First-principles data

Within LDA on r²SCAN+rVV10 geometries, the short-circuited TaN(111)/Pca2_1-Hf₀.₅Zr₀.₅O₂(001)/TaN(111) heterostructure with each electrode terminated by its Ta plane (cation-ordered alloy, 8 cation planes thick, rocksalt TaN coherently strained to the film, sharp interfaces, no domain walls, P with respect to cubic fluorite, fluorine excess of 1/2 per outermost cation at the upper interface, P away from that interface) (remark: not checked against measurements; an electrode reconstructed; an electrode reconstructed in the reference capacitor; includes any change in the interface's reconstruction) is found to have an energy change from the stoichiometric interface (relative to F2 at 0 K, uncorrected) of -4.24 eV per F added. Within r²SCAN+rVV10, a shorted capacitor of polar (Pca21) Hf0.5Zr0.5O2 (001) between RuAl(110) electrodes (8 cation planes thick, ordered alloy, CsCl-type RuAl strained to fit the film, abrupt single-domain model, polarization counted from cubic fluorite, with 1/2 F added for each outermost cation at its top interface, polarized toward the top interface) (remark: not checked against measurements; includes any change in the interface's reconstruction) is found to have an energy change from the stoichiometric interface (relative to F2 at 0 K, uncorrected) of -4.43 eV per F added.